{"formula": "4H-SiC", "sg": "P63mc", "case": "As on Si's site next to Cl on C's site, on the hexagonal site of Si and the quasi-cubic site of C, net spin 1 μB at charge +3 and 0 μB at charge +2", "xc": "HISS", "remark": "the pair isn't bound at some charges; such barriers missed their lab check, and real ones can be far lower", "classical capture barrier from the configuration-coordinate curves (hole capture at charge +2) [eV]": 0.18, "Marcus capture barrier (hole capture at charge +2) [eV]": 0.16}
{"formula": "reaction Ru(cymene)(chd)* → Ru(chd)* + cymene* on Ru(10-15) precovered with 5.9 O per nm²", "case": "1.69 nm² cell, chd: 1,3-cyclohexadiene, cymene: p-cymene", "xc": "optB88-vdW//rev-vdW-DF2", "remark": "the same calculation in rev-vdW-DF2 missed its lab check on clean surfaces' barriers; the layer rearranges into a higher form than its reference, and a lower one may exist; an adsorbate's ring lies on the surface, and has nearly left its metal; an adsorbed state may be short-lived; it may split as it lands; the barrier may be far too high, as the path may not begin at the reactant's lowest pose; the search may have missed a lower arrangement of the layer; the path may rise further; only an estimate, as no saddle converged", "activation barrier from the adsorbed reactant [eV]": 0.57}
{"formula": "HF2⁻ attack on a Si(OH)2F-OSiH3 cluster representing SiO2 with Si–O bond rupture in aqueous medium", "case": "2 further explicit waters, etchant at 1 mol/L, an alternative to the lowest path found, associative path", "xc": "LC-ωPBE-D3(BJ)/SMD//B3LYP-D4", "remark": "this method missed its lab check", "Gibbs energy barrier at 25 °C (largest rise from the reactants or any minimum reached first) [kJ/mol]": 40.6}
{"formula": "HCl-mediated Ge–O cleavage of Ge(OH)F2-OSiH3 in water (cluster model for the oxide of SiGe)", "case": "3 further explicit waters, etchant at 1 mol/L, its parts already together, associative path", "xc": "LC-ωPBE-D3(BJ)/SMD//B3LYP-D4", "remark": "this method missed its lab check; the change with temperature is unreliable; another path, with a much lower barrier, may be taken instead", "log10 of the Eyring rate per bond in s⁻¹ (80 °C, 1 mol/L of preassociated etchant)": 7.5}
{"formula": "fluorinated bixbyite In2O3(111), with 3.4 F per nm²", "case": "ligand transfer F* + SnCl4 → Cl* + SnFCl3, which hands Cl to a top In atom (originally bonded to 3 O and 3 F), 1.78 nm² cell", "xc": "rev-vdW-DF2//r2SCAN+rVV10", "remark": "r2SCAN+rVV10 missed its lab check on barriers; a higher saddle may lie on the way; the barrier may be largely the molecule's release from another site", "transition-state energy (relative to the separated reactants) [eV]": -0.17, "reverse barrier (from the adsorbed products) [eV]": 0.88}
{"formula": "an O vacancy near the interface of amorphous La2O3 on amorphous SiO2", "case": "4.4 Å into the amorphous SiO2 from interface 1, at a site bonded to 2 Si", "xc": "HSE06", "remark": "one site in one model; this method missed its lab check", "isotropic Si-29 hyperfine coupling of the atom with the most spin (charge state +1) [MHz]": -1146.6}
{"formula": "a-In-Ga-O (cation ratio In:Ga = 2:1)", "case": "In atom (bonded to 6 O; 3.16 Å from the defect) at interstitial H (charge -1; as H on metal; nearest metals In at 1.8 Å, In at 2.3 Å, Ga at 2.5 Å, In at 3.2 Å and Ga at 3.5 Å)", "xc": "r²SCAN", "remark": "such values missed their lab check, which had only other elements; a learned potential made the glass; usually not the lowest form at this charge", "quadrupole coupling C_Q of ¹¹⁵In [MHz]": 217, "field-gradient asymmetry η": 0.81}
{"formula": "MoBr2 adsorbed on the Si-terminated Mo3Si(110) surface precovered with 17.7 Si atoms/nm²", "case": "1.35 nm² cell", "xc": "optB88-vdW//rev-vdW-DF2", "remark": "the same calculation in rev-vdW-DF2 missed its lab check on clean surfaces; the surface itself rearranges; the search may have missed a lower arrangement of the layer", "formation energy (against Mo(s), HBr(g) and H2(g)) [eV]": -2.52, "change in adsorption energy from the clean surface (positive if weaker) [eV]": 0.06}